DFT results

At the RPBE at r2SCAN's lattice level, carbon at the arsenic position adjacent to carbon at the arsenic position in cubic boron arsenide (Cs-symmetric defect, net charge 0) (remark: the structure may be metastable in r2SCAN; further local modes may be missing) shows a bond length C-B (the shortest at the defect, 64-site cell, one k-point) of 1.605 Å and a mean distance from C to 3 B neighbours (for the defect's C with the longer distance to its nearest B, 64-site cell, one k-point) of 1.625 Å.